Calculated properties

Within r2SCAN+rVV10, the reaction B-N + CH3OH → B-OCH3 + H-N of one molecule with one B-N bond in amorphous SiBCN (hydrogen content 8 at.%, cell composition Si28B24N54C8H10) (reacting bond 1.47 Å, picked for a low product, attacked B CN(N) = 3, leaving N CN(B) = 3, angles to the bond 96°/118°, in the product) (remark: the glass is a bond-switching model; the molecule splits at another bond first; the attacked bond doesn't fully break) is found to have a B···N separation of the attacked centre and the leaving atom of 1.67 angstrom, a distance from the molecule-derived O to the attacked B site of 1.45 angstrom, an O–H distance (O from the molecule, H the transferred atom) of 2.89 angstrom and a distance d(N–H) between the leaving and transferred atoms of 1.03 angstrom. Within BEEF-vdW on rev-vdW-DF2 geometries, an ordered monolayer of the phosphonic acid C6H7O3P (R-PO(OH)2 → RPO3H* + H*, R = phenyl, H* on a surface anion) on clean AlN(10-10) (3.24 molecules per square nanometre, with 1 in the computational cell) (remark: not checked against measurements; protons moved, so the layer isn't quite the equation's product) is found to have an energy of reaction per attached molecule starting from the unfunctionalised substrate and the gas (negative if downhill) of -6.49 eV. Within r²SCAN, an O atom (bonded to 3 In and 1 Zn; to 2 In and 2 Zn without the defect; 2.19 Å from the defect) at an O vacancy (charge +2; the missing O was bonded to 2 In and 2 Zn; nearest metals In at 2.1 Å, Zn at 2.2 Å, In at 2.6 Å, Zn at 2.8 Å and In at 3.4 Å) in amorphous 5:1:3 indium-gallium-zinc oxide (remark: such values missed their lab check; a learned potential made the glass) is found to have a C_Q(¹⁷O) of 2.20 MHz and an asymmetry parameter η of the electric field gradient tensor of 0.40. Si-doped cubic SrTiO3 (Pm-3m) with 3.7% of the Ti sites substituted (6.2×10²⁰ cm⁻³) (periodic dopants in charge state q = 0, undoped lattice parameters from r2SCAN, w/o SOC) was studied in LAK on r2SCAN geometries (remark: the same calculation in HSE06 missed its lab check), where its theoretical change in the gap between the host-like VBM and CBM on doping equals -0.027 eV.